O_i near the a-ZrO2/a-Al2O3 interface, 5.3 Å inside a-ZrO2 from interface 1, Zr coordination number 3 (q = +2) and 3 (q = -2)
functional: HISS
remark: one site in one model; a metastable level in HSE06; its depth differs with its charge; the same calculation in HSE06 missed its lab check
transition level above valence band of amorphous ZrO2 (0/-1): 3.29 eV